When AgInTe2O8 (C2/m) (-1.5% biaxial strain in the (001) plane) is calculated with PET-MAD-S 1.6 (machine-learned potential), the lowest optical phonon frequency at Γ (imaginary shown as negative) is 59.15 cm-1.